First-principles data

Q: What does vdW-DF-cx give for a nanosheet of trigonal ordered PtS0.5SeTe0.5 in P3m1 (2 ML)?
A: The density of states within about 0.2 eV of the Fermi level is 0.252 states/eV per atom.

Task: estimate the DFT-LDA result for the (100) facet of orthorhombic Sb2Te3 in Immm (slab thickness = 6.5 Å) (remark: doubtful).
Answer: density of states within about 0.2 eV of the Fermi level 0.405 states/eV per atom

Task: estimate the LDA (VWN) result for a (100) film of MnP (about 8 Å thick, with Te for the outermost P).
Answer: density of states within about 0.2 eV of the Fermi level 0.802 states/eV per atom, spin polarisation near the Fermi level -37.34 % and largest spin moment on one atom 2.664 μB

Task: estimate the GGA-PBEsol result for the (100) facet of tetragonal BaAg2As2 in I4/mmm (slab thickness = 4.5 Å) (remark: doubtful).
Answer: density of states within about 0.2 eV of the Fermi level 0.255 states/eV per atom

Task: estimate the GGA-PBE result for the (11-20) facet of alpha-Ti in P63/mmc (slab thickness = 4.3 Å).
Answer: density of states within about 0.2 eV of the Fermi level 1.850 states/eV per atom

Task: estimate the revPBE result for the (100) facet of tetragonal ZrMoTe8 in P422 (slab thickness = 13.1 Å).
Answer: density of states within about 0.2 eV of the Fermi level 0.646 states/eV per atom

Q: What does GGA-PBE give for trigonal IrCuAl3 in P3m1?
A: The density of states within about 0.2 eV of the Fermi level is 0.202 states/eV per atom.

Task: estimate the optB88-vdW result for the (001) facet of cubic ScB12 (slab thickness = 7.4 Å).
Answer: density of states within about 0.2 eV of the Fermi level 0.242 states/eV per atom